Q: What does r2SCAN give for Ca2Al3Ge [R-3m]?
A: The net magnetic moment μ is 0.00 μB per atom.

Task: estimate the HSE06 result for La<sub>2</sub>HfO<sub>5</sub> [Pnma, #62].
Answer: net magnetic moment μ 0.00 μB per atom

Task: estimate the r2SCAN result for ZrV<sub>2</sub>Al<sub>4</sub> [I4/mmm, #139].
Answer: net magnetic moment μ 0.00 μB per atom

Q: What does r2SCAN+rVV10 give for Sm<sub>3</sub>TaO<sub>4</sub>Br<sub>6</sub> [P6<sub>3</sub>/m, #176] (remark: 4f moments left out)?
A: The net magnetic moment μ is 0.00 μB per atom.

Task: estimate the r2SCAN result for RbGdPdO<sub>3</sub> [C2/m, #12] (remark: the magnetic order is undecided).
Answer: net magnetic moment μ 1.17 μB per atom

Task: estimate the r2SCAN result for Ti<sub>4</sub>AgGaC<sub>2</sub> [P6<sub>3</sub>/mmc, #194] (remark: the magnetic order is undecided).
Answer: net magnetic moment μ 0.07 μB per atom

Q: What does r2SCAN give for Pd4Ge [Cmmm]?
A: The net magnetic moment μ is 0.00 μB per atom.

Q: What does r2SCAN give for Ti4N3 [Pm-3m]?
A: The net magnetic moment μ is 0.17 μB per atom.

Task: estimate the LDA result for ordered Hg<sub>0.8</sub>Cd<sub>0.2</sub>Se [I-4m2, #119].
Answer: net magnetic moment μ 0.00 μB per atom

Task: estimate the HSE06 result for InNb<sub>3</sub>O<sub>9</sub> [P2<sub>1</sub>, #4].
Answer: net magnetic moment μ 0.00 μB per atom

Task: estimate the r2SCAN+U result for MgNiMn3O8 [R-3m].
Answer: net magnetic moment μ 0.54 μB per atom

Q: What does r2SCAN+U+rVV10 give for CuZn(OH)<sub>3</sub>Cl [P2<sub>1</sub>/m, #11]?
A: The net magnetic moment μ is 0.00 μB per atom.

Task: estimate the r2SCAN result for NiPtAl<sub>2</sub> [P4/mmm, #123].
Answer: net magnetic moment μ 0.00 μB per atom

Q: What does r2SCAN0 give for fluorite HfO<sub>2</sub>?
A: The net magnetic moment μ is 0.00 μB per atom.

Task: estimate the r2SCAN+rVV10 result for KHoSe<sub>2</sub> [R-3m, #166] (remark: 4f moments left out).
Answer: net magnetic moment μ 0.00 μB per atom

Task: estimate the r2SCAN+rVV10 result for Zn(NH<sub>3</sub>)CO<sub>3</sub> [Pna2<sub>1</sub>, #33].
Answer: net magnetic moment μ 0.00 μB per atom